Relaxed structures from a DFT study of the etch step (*Si)Ge(OH)3 + H2O(g) + H2O(g) → *SiH + Ge(OH)4(g) + H2O(g) (H2O breaking the last Ge-Si back bond, with a second H2O as the proton's relay; once the site has reacted with 2 H2O) on Si0.5Ge0.5(100)-(2×1), with one H on each dimer atom

They can include metastable forms, forms that only their symmetry keeps from distorting, and reference structures, such as a clean host or a free molecule. Many lattices were held, and may come from another functional. Learned potentials proposed many of the starting structures, and made any amorphous part.

A slab (28 Ge, 32 H, 5 O and 28 Si atoms), relaxed in r2SCAN+rVV10 with the first 32 atoms held:
93
Lattice="11.0667 0 0 0 11.0667 0 0 0 27.5" pbc="T T F"
H 3.598 0.842 6.015
H 9.121 0.841 6.005
H 4.704 1.916 6.021
H 10.257 1.954 6.036
H 0.807 3.582 6.037
H 6.372 3.599 6.017
H 1.93 4.685 6.029
H 7.483 4.721 6.046
H 9.133 6.326 6.044
H 3.584 6.371 6
H 4.724 7.489 6.036
H 10.237 7.505 6.044
H 0.831 9.102 6.049
H 6.342 9.119 6.042
H 1.928 10.234 6.017
H 7.467 10.225 6.018
Ge 2.767 0 6.959
Ge 8.3 0 6.959
Si 0 2.767 6.959
Ge 5.533 2.767 6.959
Ge 2.767 5.533 6.959
Si 8.3 5.533 6.959
Si 0 8.3 6.959
Si 5.533 8.3 6.959
Si 1.383 1.383 8.343
Ge 6.917 1.383 8.343
Si 4.15 4.15 8.343
Ge 9.683 4.15 8.343
Si 1.383 6.917 8.343
Si 6.917 6.917 8.343
Ge 4.15 9.683 8.343
Ge 9.683 9.683 8.343
Si 2.723 2.811 9.672
Si 0.058 5.521 9.707
Ge 5.543 5.532 9.723
Si 8.255 8.306 9.691
Si 5.556 11.046 9.716
Ge 0.007 0.02 9.768
Ge 8.331 2.742 9.77
Ge 2.725 8.29 9.767
Ge 4.112 1.375 10.978
Ge 9.647 6.891 10.995
Si 1.38 4.143 11.133
Si 6.94 4.144 11.061
Si 1.333 9.663 11.148
Si 9.725 1.406 11.185
Ge 4.181 6.944 11.204
Ge 6.916 9.674 11.182
Ge 5.526 2.774 12.367
Si 8.293 5.51 12.359
Si 2.773 11.04 12.357
Si 0.037 2.752 12.532
Ge 10.952 8.258 12.512
Ge 8.337 0.062 12.615
Ge 2.753 5.534 12.598
Si 5.546 8.314 12.651
Si 1.512 1.35 13.774
Ge 9.658 4.192 13.838
Si 6.974 6.796 13.798
Ge 4.252 4.129 13.937
Si 4.1 9.788 13.851
Ge 6.825 1.461 13.954
Ge 1.311 6.958 13.993
Si 9.792 9.787 13.97
H 8.076 7.469 14.536
Si 4.971 0.499 15.11
Ge 3.273 2.246 15.123
Si 6.092 5.088 15.138
Ge 2.28 8.903 15.141
Si 0.598 10.697 15.052
Ge 7.795 3.325 15.183
Si 0.014 5.441 15.289
H 0.951 4.459 15.907
O 6.765 9.006 15.888
Ge 8.52 9.355 15.948
H 0.261 0.054 16.445
H 10.301 6.109 16.357
H 5.252 0.149 16.535
H 5.73 5.514 16.519
H 6.317 9.615 16.492
H 2.811 2.563 16.561
H 8.211 2.974 16.627
H 2.67 8.602 16.609
O 8.4 10.902 16.881
H 9.27 0.235 17.014
O 9.282 8.183 17.054
H 8.839 8.303 17.93
H 10.79 8.854 18.002
O 0.094 9.402 18.719
H 0.971 9.051 18.898
H 8.205 10.065 18.916
O 8.42 9.268 19.423
H 9.367 9.378 19.614

A slab (28 Ge, 32 H, 5 O and 28 Si atoms), relaxed in r2SCAN+rVV10 with the first 32 atoms held:
93
Lattice="11.0667 0 0 0 11.0667 0 0 0 27.5" pbc="T T F"
H 3.598 0.842 6.015
H 9.121 0.841 6.005
H 4.704 1.916 6.021
H 10.257 1.954 6.036
H 0.807 3.582 6.037
H 6.372 3.599 6.017
H 1.93 4.685 6.029
H 7.483 4.721 6.046
H 9.133 6.326 6.044
H 3.584 6.371 6
H 4.724 7.489 6.036
H 10.237 7.505 6.044
H 0.831 9.102 6.049
H 6.342 9.119 6.042
H 1.928 10.234 6.017
H 7.467 10.225 6.018
Ge 2.767 0 6.959
Ge 8.3 0 6.959
Si 0 2.767 6.959
Ge 5.533 2.767 6.959
Ge 2.767 5.533 6.959
Si 8.3 5.533 6.959
Si 0 8.3 6.959
Si 5.533 8.3 6.959
Si 1.383 1.383 8.343
Ge 6.917 1.383 8.343
Si 4.15 4.15 8.343
Ge 9.683 4.15 8.343
Si 1.383 6.917 8.343
Si 6.917 6.917 8.343
Ge 4.15 9.683 8.343
Ge 9.683 9.683 8.343
Si 2.721 2.813 9.67
Si 0.057 5.522 9.709
Ge 5.546 5.529 9.721
Si 8.258 8.307 9.693
Si 5.56 11.046 9.714
Ge 0.008 0.015 9.772
Ge 8.335 2.737 9.776
Ge 2.715 8.293 9.76
Ge 4.117 1.381 10.968
Ge 9.66 6.903 11.003
Si 1.374 4.139 11.134
Si 6.951 4.151 11.065
Si 9.721 1.388 11.194
Ge 4.158 6.933 11.179
Si 1.33 9.656 11.158
Ge 6.926 9.683 11.182
Si 2.773 11.05 12.344
Ge 5.535 2.775 12.357
Si 8.297 5.532 12.363
Si 0.028 2.747 12.529
Ge 10.946 8.268 12.546
Ge 2.749 5.53 12.596
Si 5.519 8.309 12.598
Ge 8.355 0.041 12.651
Si 1.522 1.356 13.771
Ge 9.652 4.2 13.841
Si 6.946 6.831 13.762
Si 4.11 9.792 13.819
Ge 6.829 1.463 13.947
Ge 4.257 4.124 13.929
Ge 1.313 6.95 14.009
Si 9.777 9.753 14.052
H 7.975 7.625 14.462
Si 0.618 10.697 15.042
Si 4.991 0.484 15.099
Ge 3.294 2.23 15.121
Si 6.083 5.121 15.117
Ge 2.305 8.905 15.116
Ge 7.774 3.352 15.171
Si 0.179 5.268 15.26
H 1.218 4.214 15.456
H 8.911 0.672 16.01
Ge 8.63 9.35 16.161
H 0.328 0.057 16.45
O 8.235 0.107 16.405
H 5.281 0.091 16.511
H 5.728 5.539 16.504
O 9.32 7.635 16.471
O 6.95 8.848 16.465
H 2.84 2.533 16.566
H 8.191 3.021 16.623
H 10.74 5.598 16.611
H 2.742 8.628 16.585
H 6.413 9.637 16.617
H 8.657 7.14 16.972
H 10.816 7.643 17.431
H 1.181 8.207 17.716
O 9.423 9.668 18.034
O 0.324 8.042 18.129
H 10.305 9.205 18.203
H 9.472 10.623 18.169

A slab (28 Ge, 32 H, 5 O and 28 Si atoms), relaxed in r2SCAN+rVV10 with the first 32 atoms held:
93
Lattice="11.0667 0 0 0 11.0667 0 0 0 27.5" pbc="T T F"
H 3.598 0.842 6.015
H 9.121 0.841 6.005
H 4.704 1.916 6.021
H 10.257 1.954 6.036
H 0.807 3.582 6.037
H 6.372 3.599 6.017
H 1.93 4.685 6.029
H 7.483 4.721 6.046
H 9.133 6.326 6.044
H 3.584 6.371 6
H 4.724 7.489 6.036
H 10.237 7.505 6.044
H 0.831 9.102 6.049
H 6.342 9.119 6.042
H 1.928 10.234 6.017
H 7.467 10.225 6.018
Ge 2.767 0 6.959
Ge 8.3 0 6.959
Si 0 2.767 6.959
Ge 5.533 2.767 6.959
Ge 2.767 5.533 6.959
Si 8.3 5.533 6.959
Si 0 8.3 6.959
Si 5.533 8.3 6.959
Si 1.383 1.383 8.343
Ge 6.917 1.383 8.343
Si 4.15 4.15 8.343
Ge 9.683 4.15 8.343
Si 1.383 6.917 8.343
Si 6.917 6.917 8.343
Ge 4.15 9.683 8.343
Ge 9.683 9.683 8.343
Si 2.721 2.813 9.67
Si 0.058 5.522 9.709
Ge 5.546 5.529 9.722
Si 8.258 8.307 9.693
Si 5.56 11.046 9.714
Ge 0.008 0.015 9.771
Ge 8.335 2.738 9.776
Ge 2.715 8.293 9.76
Ge 4.116 1.38 10.968
Ge 9.659 6.902 11.004
Si 1.374 4.14 11.134
Si 6.949 4.15 11.066
Si 9.72 1.388 11.193
Ge 4.158 6.932 11.181
Si 1.329 9.656 11.157
Ge 6.925 9.681 11.183
Si 2.773 11.049 12.343
Ge 5.532 2.775 12.359
Si 8.297 5.531 12.364
Si 0.028 2.747 12.528
Ge 10.945 8.268 12.546
Ge 2.749 5.53 12.599
Si 5.519 8.308 12.601
Ge 8.354 0.04 12.65
Si 1.521 1.355 13.769
Ge 9.651 4.197 13.84
Si 6.945 6.828 13.765
Si 4.109 9.791 13.82
Ge 6.826 1.46 13.947
Ge 4.255 4.122 13.933
Ge 1.311 6.95 14.01
Si 9.775 9.752 14.051
H 7.974 7.618 14.47
Si 0.616 10.697 15.041
Si 4.989 0.482 15.101
Ge 3.291 2.227 15.123
Si 6.084 5.117 15.12
Ge 2.303 8.905 15.117
Ge 7.774 3.347 15.171
Si 0.177 5.267 15.259
H 1.217 4.214 15.456
H 8.914 0.671 16.019
Ge 8.633 9.35 16.162
H 0.328 0.062 16.447
O 8.234 0.104 16.403
H 5.279 0.09 16.513
H 5.731 5.536 16.507
O 9.317 7.634 16.479
O 6.955 8.848 16.48
H 2.832 2.527 16.567
H 8.193 3.011 16.621
H 10.733 5.593 16.61
H 2.738 8.628 16.586
H 6.42 9.637 16.643
H 8.648 7.144 16.976
H 10.811 7.62 17.44
H 1.185 8.16 17.718
O 9.455 9.675 18.024
O 0.327 8.012 18.135
H 10.327 9.196 18.194
H 9.522 10.628 18.162

A slab (28 Ge, 32 H, 5 O and 28 Si atoms), relaxed in r2SCAN+rVV10 with the first 32 atoms held:
93
Lattice="11.0667 0 0 0 11.0667 0 0 0 27.5" pbc="T T F"
H 3.598 0.842 6.015
H 9.121 0.841 6.005
H 4.704 1.916 6.021
H 10.257 1.954 6.036
H 0.807 3.582 6.037
H 6.372 3.599 6.016
H 1.93 4.685 6.029
H 7.483 4.721 6.046
H 9.133 6.326 6.044
H 3.584 6.371 6
H 4.724 7.489 6.036
H 10.237 7.505 6.044
H 0.831 9.102 6.049
H 6.342 9.119 6.042
H 1.928 10.234 6.016
H 7.467 10.225 6.018
Ge 2.767 0 6.959
Ge 8.3 0 6.959
Si 0 2.767 6.959
Ge 5.533 2.767 6.959
Ge 2.767 5.533 6.959
Si 8.3 5.533 6.959
Si 0 8.3 6.959
Si 5.533 8.3 6.959
Si 1.383 1.383 8.343
Ge 6.917 1.383 8.343
Si 4.15 4.15 8.343
Ge 9.683 4.15 8.343
Si 1.383 6.917 8.343
Si 6.917 6.917 8.343
Ge 4.15 9.683 8.343
Ge 9.683 9.683 8.343
Si 2.723 2.81 9.666
Si 0.05 5.529 9.71
Ge 5.546 5.527 9.721
Si 8.255 8.304 9.693
Si 5.568 11.037 9.717
Ge 0.004 0.026 9.766
Ge 8.335 2.74 9.79
Ge 2.718 8.292 9.754
Ge 4.125 1.379 10.961
Ge 9.673 6.927 11.014
Si 1.368 4.134 11.12
Si 6.953 4.169 11.081
Si 1.337 9.665 11.129
Si 9.707 1.373 11.212
Ge 4.152 6.922 11.178
Ge 6.934 9.676 11.195
Si 2.772 11.05 12.328
Ge 5.533 2.771 12.359
Si 8.301 5.563 12.382
Si 0.035 2.743 12.522
Ge 10.928 8.358 12.527
Ge 2.746 5.501 12.589
Si 5.512 8.294 12.598
Ge 8.418 11.023 12.687
Si 1.498 1.327 13.762
Ge 9.633 4.174 13.824
Si 6.898 6.801 13.805
Si 4.095 9.78 13.806
Ge 6.838 1.418 13.908
Ge 4.222 4.076 13.942
Ge 1.298 6.965 13.924
Si 9.64 9.555 14.2
H 7.804 7.635 14.641
Si 0.516 10.645 14.942
Si 4.994 0.45 15.097
Ge 3.265 2.181 15.13
Si 6.046 5.057 15.119
Ge 2.262 8.903 15.077
Ge 7.763 3.309 15.159
Si 11.003 5.518 15.23
H 0.779 4.654 16.111
H 8.229 0.164 16.15
H 10.114 6.288 16.164
H 8.661 8.344 16.162
H 0.395 0.124 16.363
H 5.323 0.015 16.488
H 5.707 5.476 16.511
H 2.811 2.507 16.573
H 8.19 2.992 16.61
H 2.682 8.617 16.563
O 8.248 0.232 17.12
O 8.402 8.227 17.115
H 10.996 7.119 17.43
H 1.324 7.795 17.497
H 10.872 10.465 17.464
Ge 8.604 9.769 17.869
O 0.49 7.689 17.991
H 10.939 8.949 18.118
O 10.456 9.902 18.179
O 7.929 9.69 19.464
H 7.701 10.565 19.798

A slab (28 Ge, 32 H, 5 O and 28 Si atoms), relaxed in r2SCAN+rVV10 with the first 32 atoms held:
93
Lattice="11.0667 0 0 0 11.0667 0 0 0 27.5" pbc="T T F"
H 3.598 0.842 6.015
H 9.121 0.841 6.005
H 4.704 1.916 6.021
H 10.257 1.954 6.036
H 0.807 3.582 6.037
H 6.372 3.599 6.017
H 1.93 4.685 6.029
H 7.483 4.721 6.046
H 9.133 6.326 6.044
H 3.584 6.371 6
H 4.724 7.489 6.036
H 10.237 7.505 6.044
H 0.831 9.102 6.049
H 6.342 9.119 6.042
H 1.928 10.234 6.017
H 7.467 10.225 6.018
Ge 2.767 0 6.959
Ge 8.3 0 6.959
Si 0 2.767 6.959
Ge 5.533 2.767 6.959
Ge 2.767 5.533 6.959
Si 8.3 5.533 6.959
Si 0 8.3 6.959
Si 5.533 8.3 6.959
Si 1.383 1.383 8.343
Ge 6.917 1.383 8.343
Si 4.15 4.15 8.343
Ge 9.683 4.15 8.343
Si 1.383 6.917 8.343
Si 6.917 6.917 8.343
Ge 4.15 9.683 8.343
Ge 9.683 9.683 8.343
Si 2.725 2.806 9.671
Si 0.053 5.52 9.704
Ge 5.544 5.531 9.725
Si 8.251 8.303 9.694
Si 5.56 11.039 9.722
Ge 0.007 0.027 9.767
Ge 8.331 2.744 9.778
Ge 2.732 8.291 9.755
Ge 4.114 1.373 10.982
Ge 9.667 6.908 10.996
Si 1.373 4.135 11.124
Si 6.943 4.156 11.076
Si 1.35 9.665 11.122
Si 9.704 1.39 11.193
Ge 4.174 6.941 11.2
Ge 6.93 9.683 11.197
Ge 5.53 2.767 12.374
Si 8.301 5.538 12.369
Si 2.766 11.041 12.361
Si 0.033 2.739 12.519
Ge 10.939 8.338 12.48
Ge 2.749 5.517 12.586
Si 5.534 8.311 12.648
Ge 8.412 11.05 12.656
Si 1.464 1.314 13.785
Ge 9.635 4.165 13.823
Si 6.933 6.774 13.815
Ge 6.826 1.406 13.925
Ge 4.203 4.082 13.942
Ge 1.29 6.971 13.915
Si 4.09 9.785 13.866
Si 9.654 9.561 14.094
H 7.908 7.472 14.695
Si 0.471 10.637 14.975
Si 4.962 0.492 15.132
Ge 3.226 2.203 15.127
Si 6.052 5.034 15.11
Ge 2.226 8.904 15.098
Ge 7.772 3.285 15.161
Si 11 5.522 15.221
H 7.902 9.414 15.318
O 7.157 9.559 16.001
H 0.773 4.665 16.11
H 10.1 6.29 16.145
H 0.252 0.009 16.409
H 5.751 5.489 16.511
H 5.212 0.169 16.57
H 2.783 2.547 16.57
H 8.189 2.959 16.619
H 2.579 8.591 16.597
H 9.722 10.29 17.066
H 7.573 6.712 17.353
H 10.818 7.229 17.374
H 0.933 8.244 17.456
Ge 7.736 8.997 17.527
O 8.18 7.329 17.787
O 9.444 9.701 17.799
O 0.104 7.978 17.897
H 10.241 8.926 17.854
H 6.155 10.293 18.482
O 6.743 9.604 18.819

A slab (28 Ge, 32 H, 5 O and 28 Si atoms), relaxed in r2SCAN+rVV10 with the first 32 atoms held:
93
Lattice="11.0667 0 0 0 11.0667 0 0 0 27.5" pbc="T T F"
H 3.598 0.842 6.015
H 9.121 0.841 6.005
H 4.704 1.916 6.021
H 10.257 1.954 6.036
H 0.807 3.582 6.037
H 6.372 3.599 6.016
H 1.93 4.685 6.029
H 7.483 4.721 6.046
H 9.133 6.326 6.044
H 3.584 6.371 6
H 4.724 7.489 6.036
H 10.237 7.505 6.044
H 0.831 9.102 6.049
H 6.342 9.119 6.042
H 1.928 10.234 6.016
H 7.467 10.225 6.018
Ge 2.767 0 6.959
Ge 8.3 0 6.959
Si 0 2.767 6.959
Ge 5.533 2.767 6.959
Ge 2.767 5.533 6.959
Si 8.3 5.533 6.959
Si 0 8.3 6.959
Si 5.533 8.3 6.959
Si 1.383 1.383 8.343
Ge 6.917 1.383 8.343
Si 4.15 4.15 8.343
Ge 9.683 4.15 8.343
Si 1.383 6.917 8.343
Si 6.917 6.917 8.343
Ge 4.15 9.683 8.343
Ge 9.683 9.683 8.343
Si 2.722 2.808 9.671
Si 0.052 5.515 9.707
Ge 5.545 5.532 9.727
Ge 2.741 8.285 9.747
Si 8.252 8.302 9.689
Si 5.554 11.041 9.718
Ge 0.006 0.03 9.766
Ge 8.328 2.755 9.788
Ge 4.113 1.376 10.978
Ge 9.655 6.899 10.993
Si 1.37 4.128 11.131
Si 6.953 4.183 11.093
Si 1.377 9.679 11.102
Si 9.715 1.401 11.2
Ge 4.164 6.928 11.202
Ge 6.904 9.656 11.182
Ge 5.528 2.778 12.355
Si 8.297 5.569 12.415
Ge 11.004 8.299 12.423
Si 2.777 11.043 12.368
Ge 8.345 0.015 12.612
Si 0.035 2.747 12.552
Ge 2.74 5.508 12.596
Si 5.513 8.299 12.652
Si 1.479 1.308 13.802
Ge 6.817 1.427 13.914
Ge 4.21 4.073 13.938
Ge 9.656 4.202 13.856
Si 6.907 6.805 13.867
Ge 1.297 6.968 13.938
Si 9.817 9.721 13.919
Si 4.088 9.774 13.869
H 7.79 7.562 14.786
H 9.047 8.903 14.882
Si 4.984 0.476 15.119
Ge 3.252 2.195 15.139
Si 6.048 5.021 15.118
Ge 2.252 8.885 15.124
Si 0.546 10.653 15.075
Ge 7.782 3.289 15.152
Si 10.949 5.61 15.282
H 10.037 6.454 16.103
H 0.698 4.769 16.202
H 5.344 0.14 16.524
H 5.729 5.385 16.531
O 5.714 8.391 16.491
H 6.53 8.942 16.475
H 0.197 11.065 16.467
H 2.813 2.542 16.58
H 8.18 2.931 16.607
H 2.603 8.506 16.585
O 7.96 9.897 17.116
H 7.862 10.855 17.077
H 4.583 6.188 17.828
H 7.725 9.646 18.027
Ge 5.092 8.388 18.13
H 3.138 9.572 18.281
O 4.233 6.884 18.401
O 4.03 9.697 18.627
O 6.522 8.63 19.159
H 6.27 8.899 20.049

A slab (28 Ge, 32 H, 5 O and 28 Si atoms), relaxed in r2SCAN+rVV10 with the first 32 atoms held:
93
Lattice="11.0667 0 0 0 11.0667 0 0 0 27.5" pbc="T T F"
H 3.598 0.842 6.015
H 9.121 0.841 6.005
H 4.704 1.916 6.021
H 10.257 1.954 6.036
H 0.807 3.582 6.037
H 6.372 3.599 6.017
H 1.93 4.685 6.029
H 7.483 4.721 6.046
H 9.133 6.326 6.044
H 3.584 6.371 6
H 4.724 7.489 6.036
H 10.237 7.505 6.044
H 0.831 9.102 6.049
H 6.342 9.119 6.042
H 1.928 10.234 6.017
H 7.467 10.225 6.018
Ge 2.767 0 6.959
Ge 8.3 0 6.959
Si 0 2.767 6.959
Ge 5.533 2.767 6.959
Ge 2.767 5.533 6.959
Si 8.3 5.533 6.959
Si 0 8.3 6.959
Si 5.533 8.3 6.959
Si 1.383 1.383 8.343
Ge 6.917 1.383 8.343
Si 4.15 4.15 8.343
Ge 9.683 4.15 8.343
Si 1.383 6.917 8.343
Si 6.917 6.917 8.343
Ge 4.15 9.683 8.343
Ge 9.683 9.683 8.343
Si 2.724 2.809 9.672
Si 0.059 5.518 9.706
Ge 5.542 5.532 9.723
Si 8.256 8.306 9.691
Si 5.555 11.047 9.717
Ge 0.006 0.022 9.769
Ge 8.331 2.742 9.768
Ge 2.725 8.289 9.767
Ge 4.11 1.374 10.982
Ge 9.646 6.885 10.993
Si 1.38 4.14 11.133
Si 6.936 4.138 11.058
Si 1.334 9.665 11.146
Si 9.726 1.412 11.187
Ge 4.183 6.947 11.206
Ge 6.92 9.678 11.181
Ge 5.527 2.77 12.372
Si 8.291 5.5 12.352
Si 2.772 11.038 12.362
Si 0.039 2.753 12.54
Ge 10.955 8.255 12.503
Ge 8.342 0.067 12.616
Ge 2.755 5.53 12.594
Si 5.551 8.319 12.65
Si 1.511 1.347 13.783
Ge 9.658 4.197 13.843
Si 6.983 6.797 13.788
Ge 4.247 4.125 13.939
Si 4.105 9.789 13.854
Ge 6.822 1.456 13.964
Ge 1.314 6.955 13.981
Si 9.797 9.781 13.965
H 8.1 7.439 14.53
Si 4.983 0.478 15.136
Ge 3.284 2.233 15.124
Si 6.092 5.092 15.126
Ge 2.291 8.887 15.135
Si 0.607 10.679 15.053
Ge 7.792 3.327 15.182
Si 11.018 5.514 15.292
O 6.699 9.175 15.734
Ge 8.457 9.415 15.905
H 0.832 4.576 16.048
H 10.179 6.274 16.253
H 0.271 0.022 16.454
H 5.736 5.529 16.509
H 5.224 0.158 16.568
H 2.808 2.566 16.559
H 8.197 2.995 16.637
H 2.674 8.585 16.604
H 6.361 8.865 16.599
O 8.422 0.001 16.693
H 9.319 0.317 16.863
O 9.077 8.302 17.137
H 8.372 8.16 17.794
H 7.423 0.135 18.101
O 6.499 8.515 18.416
H 6.079 0.601 18.705
H 6.516 9.452 18.745
O 6.836 0.037 18.889
H 5.92 8.016 18.997

A slab (28 Ge, 32 H, 5 O and 28 Si atoms), relaxed in r2SCAN+rVV10 with the first 32 atoms held:
93
Lattice="11.0667 0 0 0 11.0667 0 0 0 27.5" pbc="T T F"
H 3.598 0.842 6.015
H 9.121 0.841 6.005
H 4.704 1.916 6.021
H 10.257 1.954 6.036
H 0.807 3.582 6.037
H 6.372 3.599 6.016
H 1.93 4.685 6.029
H 7.483 4.721 6.046
H 9.133 6.326 6.044
H 3.584 6.371 6
H 4.724 7.489 6.036
H 10.237 7.505 6.044
H 0.831 9.102 6.049
H 6.342 9.119 6.042
H 1.928 10.234 6.016
H 7.467 10.225 6.018
Ge 2.767 0 6.959
Ge 8.3 0 6.959
Si 0 2.767 6.959
Ge 5.533 2.767 6.959
Ge 2.767 5.533 6.959
Si 8.3 5.533 6.959
Si 0 8.3 6.959
Si 5.533 8.3 6.959
Si 1.383 1.383 8.343
Ge 6.917 1.383 8.343
Si 4.15 4.15 8.343
Ge 9.683 4.15 8.343
Si 1.383 6.917 8.343
Si 6.917 6.917 8.343
Ge 4.15 9.683 8.343
Ge 9.683 9.683 8.343
Si 2.724 2.809 9.671
Si 0.059 5.52 9.707
Ge 5.54 5.534 9.723
Si 8.257 8.305 9.691
Si 5.556 11.046 9.715
Ge 0.007 0.02 9.768
Ge 8.331 2.744 9.769
Ge 2.723 8.29 9.768
Ge 4.111 1.373 10.978
Ge 9.649 6.889 10.997
Si 1.379 4.139 11.132
Si 6.936 4.143 11.058
Si 9.726 1.409 11.182
Ge 4.179 6.944 11.208
Si 1.333 9.666 11.151
Ge 6.919 9.676 11.18
Ge 5.529 2.769 12.365
Si 8.29 5.507 12.353
Si 2.778 11.036 12.361
Si 0.048 2.742 12.535
Ge 10.946 8.263 12.514
Ge 8.343 0.065 12.61
Ge 2.753 5.524 12.599
Si 5.552 8.313 12.649
Si 1.519 1.339 13.786
Ge 9.647 4.172 13.827
Si 6.984 6.801 13.798
Ge 4.258 4.123 13.937
Si 4.105 9.78 13.853
Ge 6.826 1.453 13.952
Ge 1.32 6.968 13.985
Si 9.796 9.8 13.975
H 8.088 7.486 14.523
Si 4.986 0.479 15.119
Ge 3.288 2.233 15.123
Si 6.098 5.09 15.131
Ge 2.285 8.904 15.145
Si 0.602 10.695 15.075
Ge 7.789 3.316 15.185
Si 11.019 5.493 15.255
Ge 8.553 9.489 15.991
H 0.798 4.592 16.088
O 6.864 8.908 16.066
H 10.126 6.218 16.208
H 0.275 0.038 16.468
H 5.275 0.131 16.535
H 5.733 5.512 16.513
H 2.822 2.557 16.561
H 8.206 2.988 16.633
H 2.676 8.582 16.606
O 8.53 0.067 16.67
H 6.499 9.243 16.908
H 9.63 7.667 17.035
H 7.799 0.126 17.311
O 9.478 8.592 17.27
O 6.6 10.277 18.569
H 9.11 8.965 18.91
H 5.859 10.529 19.126
H 7.314 9.933 19.166
O 8.755 9.287 19.772
H 9.38 9.963 20.053

A slab (28 Ge, 32 H, 5 O and 28 Si atoms), relaxed in r2SCAN+rVV10 with the first 32 atoms held:
93
Lattice="11.0667 0 0 0 11.0667 0 0 0 27.5" pbc="T T F"
H 3.598 0.842 6.015
H 9.121 0.841 6.005
H 4.704 1.916 6.021
H 10.257 1.954 6.036
H 0.807 3.582 6.037
H 6.372 3.599 6.017
H 1.93 4.685 6.029
H 7.483 4.721 6.046
H 9.133 6.326 6.044
H 3.584 6.371 6
H 4.724 7.489 6.036
H 10.237 7.505 6.044
H 0.831 9.102 6.049
H 6.342 9.119 6.042
H 1.928 10.234 6.017
H 7.467 10.225 6.018
Ge 2.767 0 6.959
Ge 8.3 0 6.959
Si 0 2.767 6.959
Ge 5.533 2.767 6.959
Ge 2.767 5.533 6.959
Si 8.3 5.533 6.959
Si 0 8.3 6.959
Si 5.533 8.3 6.959
Si 1.383 1.383 8.343
Ge 6.917 1.383 8.343
Si 4.15 4.15 8.343
Ge 9.683 4.15 8.343
Si 1.383 6.917 8.343
Si 6.917 6.917 8.343
Ge 4.15 9.683 8.343
Ge 9.683 9.683 8.343
Si 2.724 2.81 9.671
Si 0.059 5.52 9.708
Ge 5.54 5.534 9.722
Si 8.256 8.305 9.692
Si 5.555 11.047 9.718
Ge 0.009 0.019 9.767
Ge 8.333 2.74 9.765
Ge 2.726 8.289 9.77
Ge 4.104 1.371 10.981
Si 6.936 4.137 11.049
Ge 9.646 6.887 10.997
Si 1.382 4.142 11.133
Si 9.729 1.411 11.181
Ge 4.19 6.95 11.21
Si 1.334 9.664 11.151
Ge 6.919 9.676 11.183
Si 8.285 5.499 12.346
Ge 5.51 2.788 12.361
Si 2.772 11.036 12.369
Si 0.051 2.742 12.534
Ge 10.94 8.269 12.512
Ge 8.346 0.068 12.608
Ge 2.756 5.535 12.595
Si 5.56 8.316 12.662
Si 1.516 1.342 13.794
Ge 9.652 4.177 13.82
Si 6.997 6.796 13.801
Ge 6.809 1.462 13.929
Ge 4.249 4.135 13.947
Si 4.108 9.787 13.86
Ge 1.319 6.975 13.976
Si 9.795 9.804 13.986
H 8.152 7.409 14.514
Si 4.984 0.485 15.131
Ge 3.285 2.242 15.13
Si 6.093 5.099 15.141
Ge 2.283 8.908 15.144
Si 0.597 10.697 15.087
Ge 7.786 3.327 15.167
Si 11.06 5.463 15.248
O 6.703 9.12 15.618
Ge 8.429 9.419 15.917
H 0.876 4.528 16.001
H 10.223 6.144 16.278
H 0.266 0.033 16.481
H 7.9 0.54 16.536
H 5.747 5.522 16.527
H 6.216 8.938 16.473
H 5.284 0.173 16.555
H 2.809 2.585 16.559
H 8.202 2.955 16.612
H 2.664 8.571 16.606
H 9.418 7.524 16.855
O 8.468 10.923 16.913
O 9.039 8.342 17.201
O 5.524 8.593 17.947
H 4.681 8.996 18.174
H 6.194 8.985 18.566
H 7.871 10.322 18.69
H 8.217 8.913 19.067
O 7.598 9.619 19.305

A slab (28 Ge, 32 H, 5 O and 28 Si atoms), relaxed in r2SCAN+rVV10 with the first 32 atoms held:
93
Lattice="11.0667 0 0 0 11.0667 0 0 0 27.5" pbc="T T F"
H 3.598 0.842 6.015
H 9.121 0.841 6.005
H 4.704 1.916 6.021
H 10.257 1.954 6.036
H 0.807 3.582 6.037
H 6.372 3.599 6.017
H 1.93 4.685 6.029
H 7.483 4.721 6.046
H 9.133 6.326 6.044
H 3.584 6.371 6
H 4.724 7.489 6.036
H 10.237 7.505 6.044
H 0.831 9.102 6.049
H 6.342 9.119 6.042
H 1.928 10.234 6.017
H 7.467 10.225 6.018
Ge 2.767 0 6.959
Ge 8.3 0 6.959
Si 0 2.767 6.959
Ge 5.533 2.767 6.959
Ge 2.767 5.533 6.959
Si 8.3 5.533 6.959
Si 0 8.3 6.959
Si 5.533 8.3 6.959
Si 1.383 1.383 8.343
Ge 6.917 1.383 8.343
Si 4.15 4.15 8.343
Ge 9.683 4.15 8.343
Si 1.383 6.917 8.343
Si 6.917 6.917 8.343
Ge 4.15 9.683 8.343
Ge 9.683 9.683 8.343
Si 2.725 2.809 9.672
Si 0.06 5.518 9.706
Ge 5.54 5.534 9.723
Si 8.255 8.306 9.692
Si 5.554 11.047 9.717
Ge 0.007 0.021 9.767
Ge 8.331 2.743 9.766
Ge 2.727 8.289 9.768
Ge 4.109 1.373 10.983
Ge 9.646 6.884 10.992
Si 1.382 4.142 11.132
Si 6.931 4.136 11.054
Si 1.336 9.666 11.146
Si 9.727 1.413 11.181
Ge 4.188 6.95 11.211
Ge 6.917 9.678 11.182
Si 8.286 5.498 12.346
Ge 5.524 2.771 12.373
Si 2.774 11.036 12.366
Si 0.047 2.748 12.534
Ge 10.95 8.26 12.5
Ge 8.339 0.073 12.608
Ge 2.761 5.527 12.597
Si 5.558 8.318 12.662
Si 1.521 1.352 13.786
Ge 9.646 4.178 13.825
Si 6.991 6.792 13.797
Ge 4.251 4.124 13.946
Si 4.11 9.794 13.861
Ge 6.819 1.455 13.961
Ge 1.319 6.966 13.976
Si 9.797 9.794 13.957
H 8.131 7.411 14.531
Si 0.6 10.691 15.05
Ge 3.292 2.231 15.135
Si 6.094 5.092 15.137
Ge 2.286 8.902 15.138
Si 4.995 0.475 15.151
Ge 7.788 3.322 15.183
Si 11.032 5.488 15.253
O 6.709 9.187 15.602
Ge 8.432 9.457 15.891
H 0.826 4.572 16.054
H 10.176 6.213 16.236
H 0.254 0.032 16.45
H 6.215 8.906 16.425
H 5.742 5.525 16.519
H 5.251 0.16 16.58
H 2.803 2.572 16.561
H 8.217 2.99 16.629
H 2.641 8.588 16.612
O 8.38 11.049 16.741
H 9.269 0.329 16.888
H 9.276 7.542 16.95
O 8.999 8.421 17.24
O 5.446 8.472 17.826
H 4.556 8.818 17.938
H 6.026 8.984 18.446
H 7.58 10.512 18.51
H 8.042 9.141 18.92
O 7.367 9.802 19.14
